## antiparallel bilayer of BN midway between Ab Ba and Ab Cb stacking, stacking listed bottom to top, anions in uppercase
HSE06-D3(BJ) on r²SCAN+rVV10 geometries results
remark: not checked against measurements; sensitive to the layer spacing, which this method didn't relax
energy relative to Ab Ba stacking: 5.67 meV per unit cell